Calculations on O-deficient site (V_O) with added H close to the a-Al2O3/a-InGa3Zn2O8 interface (at a depth of 2.6 Å in amorphous InGa3Zn2O8 from interface 1) with TASK (remark: one site in one model; a metastable level in HSE06; the glass itself may hold the carrier; the passivant doesn't stay bonded at the defect; the same calculation in HSE06 missed its lab check) yield a (+2/+1) charge transition level above the VBM of amorphous InGa3Zn2O8 of 0.82 eV.

With RPBE on r2SCAN+rVV10 geometries, we obtain for a wurtzite-type Al0.67Sc0.33N(0001) capacitor with Ti-terminated TiN(111) electrodes at zero bias (8 cation planes thick, ordered alloy with zigzag chains of the rarer cation, rock-salt TiN strained to fit the film, single domain, with 1/3 N added for each outermost cation at its top interface) (remark: not checked against measurements; the electrode is strained by up to 5.6%; an interface reacted; carriers spilled into the film in r2SCAN+rVV10, so barriers and fields reflect a pinned band edge, not the interface; such voltages were far off in lab checks, mostly with the wrong sign) a built-in bias from the top-minus-bottom electron barrier difference at zero electric displacement of -0.52 V.

With r2SCAN-D4//ωB97X-D3(BJ), we obtain for the gas-phase dissociative ionization e⁻ + HfF2(NH2) → HfF2 + NH2⁺ + 2 e⁻ (remark: not checked against measurements; the spin-orbit correction may lower a closed shell slightly too much) a thermochemical onset at 0 K of 15.63 eV.

Calculations on gaseous MeSH (name: methanethiol) with ωB97M-V without VV10//ωB97X-D3(BJ) (remark: not checked against measurements) yield a mean static electronic polarisability of 5.50 Å3.

With HSE06 on r2SCAN geometries, we obtain for a Ga atom (bonded to 4 O; 2.95 Å from the defect) at interstitial H (charge -1; as a hydroxyl; nearest metals Zn at 2.5 Å, Zn at 2.6 Å, Zn at 2.6 Å, In at 2.9 Å and In at 2.9 Å) in amorphous In-Ga-Zn oxide (In:Ga:Zn = 5:1:3) (remark: such values missed their lab check; a learned potential made the glass; metals trap two of the electrons, and in HSE06 such forms are almost never as stable as charge +1; includes a lasting rearrangement of the glass) a C_Q(⁷¹Ga) of -13.2 MHz.

With CCSD(T)//PBE0-D3(BJ), we obtain for the gas-phase reaction Ti(NMe2)3(NEt2) → Ti(NHEt)(NMe2)3 + C2H4 (remark: not checked against measurements) a molar enthalpy of reaction, Δ_rH_m, at 298 K of 78.3 kJ/mol.

With a collision-limit estimate on r2SCAN-D4//PBE0-D3(BJ), we obtain for the gas-phase reaction Ir(dmae)3 → Ir(dmae)2 + dmae (dmae: 2-dimethylaminoethoxo) (remark: not checked against measurements; the functionals disagree widely) a log10 of the upper limit to the high-pressure-limit rate constant (s⁻¹) at 200 °C of 3.1, a log10 of the upper limit to the high-pressure-limit rate constant (s⁻¹) at 300 °C of 6.6 and a log10 of the upper limit to the high-pressure-limit rate constant (s⁻¹) at 400 °C of 8.9.

Calculations on the reaction 3 MoBr4(g) + 7/2 SiH2I2(g) → Mo3Si(s) + 5/2 SiBr2(g) + 7 HBr(g) + 7 I(g) with optB88-vdW//rev-vdW-DF2 (remark: this method missed its lab check, putting depositions too far uphill) yield a reaction energy without zero-point or thermal corrections of 13.96 eV, a ΔrG at 200 °C, pi = 1 bar for every gas of 8.48 eV, a ΔrG at 300 °C, pi = 1 bar for every gas of 7.38 eV and a ΔrG at 400 °C, pi = 1 bar for every gas of 6.30 eV.

Calculations on the cleavage of the Si–N bond of Si(OH)2-NH in cyclic Si(OH)2NH(SiH2NH)2, a cluster model for silicon nitride, by aqueous HF2⁻ (3 additional explicit H₂O, etchant at 1 mol L⁻¹, associative reaction path) with ωB97M-V/C-PCM//B3LYP-D4 (remark: this method missed its lab check; ωB97M-V's Si-N barriers are far below those from measured etch rates) yield a maximum Gibbs energy rise from the reactants or any minimum to a later transition state at 25 °C of 67.0 kJ/mol and a common logarithm of the transition-state theory (TST) rate per bond per second in 1 molar etchant at 25 °C of 1.0.

Calculations on the third transition state in the aqueous oxidation of the Ge-Si bond of Ge(SiH3)(OH)2-SiH3 (a cluster model of SiGe) by H2O2 with NH3 (3 further explicit waters, etchant at 1 mol/L, its parts already together, multistep oxidation; at this point: Ge-O forms, Si-O forms and O-O breaks) with ωB97M-V/SMD//B3LYP-D4 yield a Ge-Si Wiberg bond order (bond to the leaving group) of 0.05, a charge of the central Ge in Knizia's intrinsic atomic orbital scheme of 0.44 e, an IAO charge on the leaving Si of 0.98 e and a Wiberg bond index (WBI) for the incipient Ge–O bond of 0.12.

With HSE06 on r2SCAN geometries, we obtain for an In atom (neighbours O at 2.10, 2.14, 2.20, 2.21 and 2.32 Å; nearest metal In at 3.25 Å; 4.85 Å from the defect) at an O vacancy (charge +1; the missing O was bonded to 4 In; nearest metals In at 1.9 Å, In at 2.2 Å, In at 2.2 Å, In at 2.7 Å and In at 4.0 Å) in a-In2O3 (remark: a learned potential made the glass; it may ionize in a larger cell; this form is never the stable one in HSE06) a s-projected atomic spin population (PAW sphere) of 0.003 electrons, a np↑ − np↓ within the atomic PAW sphere of 0.002 electrons and a d-projected spin population within the atomic PAW sphere of 0.001 electrons.

With r2SCAN on r2SCAN+rVV10 geometries, we obtain for a C atom (in C5MoO5; bonded to O and Mo, and to 3 Mo of the surface; one of 3 alike) of the adsorbed product of the step Mo(CO)6 → Mo(CO)5* + CO* on bare Mo(110) surface (areal coverage of 0.89 per square nanometer) (remark: the product may have lower forms) a ground-state QTAIM charge of C of 0.01 e, a Bader charge of C with the core hole (hole charge included) of -0.59 e, an adsorbate Bader electron gain in the core-hole state (overstates charge transfer) of 1.07 and an initial-state ΔBE(C 1s) range across like atoms (max − min) of 0.26 eV.

With r2SCAN+rVV10, we obtain for one Kr atom in a-SiO2 (normal density, bond-switching model) (at the top of the barrier for crossing a ring of 7 Si and 7 O at one periodic cell's bottleneck, centred 2.27 Å from the nearest atom of the undisturbed structure, closest gas–glass contact Kr–O 2.65 Å) (remark: the glass is a bond-switching model) a Bader charge on Kr of 0.02 e, a maximum displacement d_max of any glass atom of 0.45 Å and a glass strain energy of 0.52 eV.

Calculations on SiCl3N(CH3)2 adsorbed on Si-terminated PtSi(011) (axes b < a < c) with detailed balance with unit sticking on optB88-vdW//rev-vdW-DF2 (remark: the same calculation in rev-vdW-DF2 missed its lab check on binding energies) yield a log10 k_des(200 °C) in s⁻¹ of 9.0, a log10 k_des(300 °C) in s⁻¹ of 10.7 and a log10 k_des(400 °C) in s⁻¹ of 11.8.

With r2SCAN+rVV10 on rev-vdW-DF2 geometries, we obtain for an ordered monolayer of the carboxylic acid C5H10O2 (R-COOH → RCOO* + ½ H2, R = butyl) on clean gold (111) surface (3.92 × 10¹⁴ molecules/cm², 2 per cell) (remark: not checked against measurements; without the herringbone reconstruction) a grafting energy per molecule from the vapour onto the ungrafted surface (favourable when negative) of -0.13 eV and a work function Φ of the uncoated substrate of 5.30 eV.

With r2SCAN, we obtain for layered hexagonal Al0.75Sc0.25N alloyed with B (8.33% of the cation sublattice), flat layers imposed (cell and ions relaxed to zero stress, single Al32Sc12B4N48 SQS cell) (remark: the same calculation in HSE06 missed its lab check) a computed band gap Eg (counting any defect levels) of 1.89 eV.